Simulation summary

Formula; Symmetry; Functional; Remark; Result
calcium disulfide (CaS2); #205; vdW-DF-C09; -; "polycrystalline longitudinal sound velocity 5.359 km/s; transverse wave speed cT in a polycrystalline solid 2.427 km/s; θD from the mean sound velocity 283.7 K"
Cs2UO2I4; C2/m; TPSSh; -; calculated minimum vertical band gap 2.049 eV
Ga6As3Sb2Bi; #12; PBEsol; -; average DOS within approximately ±0.4 eV of the Fermi level 0.448 states/eV per atom
RbKPb2As2; #156; r2SCAN+SOC; -; ΔHf -0.46 eV/atom
Ti6IrPd; Pm-3; SevenNet-l3i5 (machine-learned potential); -; "arithmetic mean of the Voigt and Reuss shear moduli 37.78 GPa; isotropic Young's modulus in the Voigt–Reuss–Hill (VRH) scheme 105.1 GPa; elastic tensor component C11 221.7 GPa; elastic tensor component C12 130.7 GPa; elastic tensor component C44 33.37 GPa; ν (Hill average) 0.391"
V4W4Sn; #44; PBEsol; -; cell volume per atom 15.0 A^3/atom
Hf2PdSi2; #12; PET-OMat-S (machine-learned potential); -; ΔHf -0.86 eV/atom
Y2Ge2O7; C2/c; PBEsol; doubtful; orientationally averaged effective hole mass (harmonic average) 2.162 m₀